First-principles data

Compound & Space group & Case & Functional & Result \\
\hline
(110) Ag3InAl2Se6 surface & #82 & Se-terminated, with Ag3Al3Se4 beneath and, on the other side, terminated by 3 Se, with Ag3In2Al beneath & r2SCAN+rVV10 & mean surface excess energy per unit area 0.51 J m-2; mean direction-averaged surface stress (tensile positive) 0.7 N/m \\
(10-11) Ti2Ru3As2 surface & #160 & terminated by half a layer of As, with Ru, Ti, Ru, As and Ru beneath and, on the other side, terminated by half a layer of As, with Ti beneath & r2SCAN meta-GGA & mean surface excess energy per unit area 2.06 J m-2; mean direction-averaged surface stress (tensile positive) 2.0 N/m \\
BaAg2GeSeS3 & P1 & (11-1) surface, ending in Ag over 2 S and, on the other side, ending in Ag over SeS & r2SCAN+rVV10 & mean surface excess energy per unit area 0.49 J m-2; mean direction-averaged surface stress (tensile positive) 0.9 N/m \\
(10-10) CrSi2-type niobium digermanide surface & - & Nb-terminated, with 2 Ge beneath and, on the other side, terminated by 2 Ge, with Ge beneath & r2SCAN meta-GGA & mean surface excess energy per unit area 1.69 J m-2; mean direction-averaged surface stress (tensile positive) 1.4 N/m \\
(10-11) hafnium indium carbide MAX phase surface & - & Hf-terminated, with C beneath and, on the other side, In-terminated, with Hf and C beneath & r2SCAN meta-GGA & mean surface excess energy per unit area 2.08 J m-2; mean direction-averaged surface stress (tensile positive) 1.8 N/m \\
(111) CuMnCr4Se8 surface & #216 & terminated by half a layer of Cr, with Cu beneath and, on the other side, terminated by half a layer of Cr, with Mn beneath & r2SCAN meta-GGA & mean surface excess energy per unit area 0.70 J m-2; mean direction-averaged surface stress (tensile positive) 0.2 N/m \\
cubic perovskite strontium molybdate(IV) & - & (111) face, terminated by half a layer of Mo, with SrO3 beneath & r2SCAN meta-GGA & mean surface excess energy per unit area 1.81 J m-2; mean direction-averaged surface stress (tensile positive) -0.3 N/m \\
(0001) NiPt2Ag surface & #166 & Ag-terminated, with Pt beneath and, on the other side, Pt-terminated, with Ni beneath & r2SCAN meta-GGA & mean surface excess energy per unit area 1.07 J m-2; mean direction-averaged surface stress (tensile positive) 2.1 N/m \\
Y3Mn2Sb3O14 & R-3m & (10-14) surface, ending in half a plane of O over 2 O and YMn2Sb and, on the other side, ending in half a plane of O over 3 O & r2SCAN+U & mean surface excess energy per unit area 1.40 J m-2; energy of the lowest unoccupied surface state below the CBM 1.08 eV; mean direction-averaged surface stress (tensile positive) 1.5 N/m \\
Pt3B & Imm2 & (001) surface, ending in 3 Pt over B and, on the other side, ending in B over 3 Pt & r2SCAN meta-GGA & mean surface excess energy per unit area 1.38 J m-2; mean direction-averaged surface stress (tensile positive) 3.8 N/m \\
(0001) shandite-type Ni3Tl2S2 surface & - & Tl-terminated, with S beneath and, on the other side, S-terminated, with Ni3Tl beneath & r2SCAN meta-GGA & mean surface excess energy per unit area 0.35 J m-2; mean direction-averaged surface stress (tensile positive) 1.3 N/m \\
Li3TaO4 (lithium orthotantalate) & #13 & (100) face, terminated by half a layer of Li, with 2 O beneath & r2SCAN meta-GGA & mean surface excess energy per unit area 0.74 J m-2; mean direction-averaged surface stress (tensile positive) 0.4 N/m \\